crystal	symmetry	case	theory	result	lab value
DyAuSi	P63mc, #186	-	r²SCAN	crystallographic density Dx 10.49 g cm⁻³; formation energy ΔEcp relative to the most competing phases -19 meV per atom; total density of states (TDOS) at EF 0.40 per eV per atom	-
tetragonal BaTiO3	P4mm, #99	-	GGA-PBE	crystallographic density Dx 5.80 g cm⁻³; formation energy ΔEcp relative to the most competing phases -23 meV per atom; E_coh 6.41 eV/atom	density 6000 kg/m³ (tetragonal)
Cs2KFe3F12	C2/m, #12	-	r²SCAN	crystallographic density Dx 3.86 g cm⁻³; formation energy ΔEcp relative to the most competing phases 1 meV per atom; E_coh 4.32 eV/atom	-
BaMgBi2	Imm2, #44	-	r²SCAN	crystallographic density Dx 6.89 g cm⁻³; formation energy ΔEcp relative to the most competing phases -14 meV per atom; E_coh 2.89 eV/atom; total density of states (TDOS) at EF 0.06 per eV per atom	-
TlSO2Br	Pmmn	-	r2SCAN+rVV10	crystallographic density Dx 5.12 g cm⁻³; formation energy ΔEcp relative to the most competing phases 50 meV per atom; E_coh 3.54 eV/atom	-
NaBeP	F-43m, #216	-	LAK	crystallographic density Dx 2.36 g cm⁻³; formation energy ΔEcp relative to the most competing phases 398 meV per atom	-
Y2Hf4O11	P-1	-	GGA-PBE	crystallographic density Dx 8.42 g cm⁻³; formation energy ΔEcp relative to the most competing phases 40 meV per atom; E_coh 7.50 eV/atom	-
A15 W3Si	Pm-3n, #223	-	r²SCAN	crystallographic density Dx 16.22 g cm⁻³; formation energy ΔEcp relative to the most competing phases 62 meV per atom; E_coh 7.20 eV/atom; total density of states (TDOS) at EF 0.38 per eV per atom	density 16.2 g/cm³ (X-ray)
BaMn2N2	I-4m2, #119	-	r²SCAN	crystallographic density Dx 5.97 g cm⁻³; formation energy ΔEcp relative to the most competing phases 90 meV per atom; E_coh 4.20 eV/atom; total density of states (TDOS) at EF 0.18 per eV per atom	-
AuCu3-type YPt3	-	-	GGA-PBE	crystallographic density Dx 15.98 g cm⁻³; formation energy ΔEcp relative to the most competing phases -79 meV per atom; E_coh 6.19 eV/atom; total density of states (TDOS) at EF 0.80 per eV per atom	-
Hg2Sb2O7	Fd-3m, #227	-	r²SCAN	crystallographic density Dx 8.94 g cm⁻³; formation energy ΔEcp relative to the most competing phases -58 meV per atom; E_coh 3.53 eV/atom	-
LiBe2CrO4	R3m, #160	-	r2SCAN+U	crystallographic density Dx 3.75 g cm⁻³; formation energy ΔEcp relative to the most competing phases 52 meV per atom	-
MnTiO(PO4)	C2/c, #15	-	r²SCAN	crystallographic density Dx 3.81 g cm⁻³; formation energy ΔEcp relative to the most competing phases 46 meV per atom; E_coh 5.79 eV/atom	-
(Se2S6)(I2)	Cm, #8	-	r2SCAN+rVV10	crystallographic density Dx 3.07 g cm⁻³; formation energy ΔEcp relative to the most competing phases 47 meV per atom; E_coh 2.63 eV/atom	-
Co2NiZn	Pmma, #51	-	r²SCAN	crystallographic density Dx 8.90 g cm⁻³; formation energy ΔEcp relative to the most competing phases 91 meV per atom; E_coh 3.93 eV/atom; total density of states (TDOS) at EF 0.72 per eV per atom	-
RbSbO2	C2/c, #15	-	r2SCAN+rVV10	crystallographic density Dx 4.92 g cm⁻³; formation energy ΔEcp relative to the most competing phases -41 meV per atom; E_coh 4.01 eV/atom	-
Li2MgCl4	Fd-3m, #227	-	GGA-PBE	crystallographic density Dx 2.03 g cm⁻³; formation energy ΔEcp relative to the most competing phases 44 meV per atom; E_coh 3.34 eV/atom	-
LuOs	Fm-3m	no spin	r²SCAN	crystallographic density Dx 14.26 g cm⁻³; E_coh 5.45 eV/atom; total density of states (TDOS) at EF 2.05 per eV per atom	-
HfNiAl	P-62m, #189	-	r²SCAN	crystallographic density Dx 9.48 g cm⁻³; formation energy ΔEcp relative to the most competing phases -66 meV per atom; E_coh 5.54 eV/atom; total density of states (TDOS) at EF 0.30 per eV per atom	-
CI4	I-42m, #121	-	r2SCAN+D4	crystallographic density Dx 4.55 g cm⁻³; formation energy ΔEcp relative to the most competing phases 549 meV per atom	CI4 (cubic): density 4.34 g/cm³ (293 K)
Na12O5Cl2	I4/mmm, #139	-	r2SCAN+rVV10	crystallographic density Dx 2.32 g cm⁻³; formation energy ΔEcp relative to the most competing phases 111 meV per atom; E_coh 3.04 eV/atom	-
Cs2SeF6	Fm-3m	-	r²SCAN	crystallographic density Dx 4.03 g cm⁻³; formation energy ΔEcp relative to the most competing phases 7 meV per atom; E_coh 3.42 eV/atom	-
LiAgC2	P-6m2, #187	-	r²SCAN	crystallographic density Dx 3.52 g cm⁻³; formation energy ΔEcp relative to the most competing phases 428 meV per atom; E_coh 4.58 eV/atom	-
ScPt3	Pm-3n, #223	-	GGA-PBE	crystallographic density Dx 15.36 g cm⁻³; formation energy ΔEcp relative to the most competing phases 364 meV per atom; E_coh 5.86 eV/atom; total density of states (TDOS) at EF 1.17 per eV per atom	-